First-principles data

α-quartz SiO2(0001) with 9.7 geminal silanols per nm², etch step (*O)2Si(OH)2 + HF(g) → (*O)2SiF(OH) + H2O(g) (HF replacing OH, with a neighbouring group of the surface as the proton's relay), 1.44 nm² cell
functional: r2SCAN+rVV10
remark: not checked against measurements
reactant adsorption energy before reaction (negative means binding): -0.58 eV
ΔE (separated reactants → separated products): -0.12 eV
final-state energy before desorption, relative to the separated reactants: -0.52 eV
energy of the desorbed gaseous product relative to its adsorbed state: 0.41 eV

ordered Ge0.25Si0.75 (P-4m2), Si-site La (La(Si)), ordered alloy, host site 2g (neighbors: 2 × Si, 2 × Ge, ⟨d⟩ = 2.38 Å)
functional: DFT (r2SCAN)
distance between La and its nearest neighbor Ge in the +1 charge state: 2.81 Å
off-centre displacement of the La atom at charge +1: 1.03 Å
distance between La and its nearest neighbor Si in the 0 charge state: 2.91 Å
off-centre displacement of the La atom at charge 0: 0.98 Å
distance between La and its nearest neighbor Si in the -1 charge state: 2.83 Å
off-centre displacement of the La atom at charge -1: 1.09 Å

SiHClBr + Cl⁻ channel of DEA to gaseous SiHCl2Br
functional: B2GP-PLYP-D3(BJ)//ωB97X-D3(BJ)
remark: not checked against measurements
thermodynamic threshold energy at 0 K: 1.09 eV

the gas-phase ion-pair formation e⁻ + TaCl5(PMe3) → TaCl5⁻ + PMe3⁺ + e⁻
functional: PBE0-D3(BJ)//ωB97X-D3(BJ)
remark: not checked against measurements
thermodynamic threshold energy at 0 K: 6.57 eV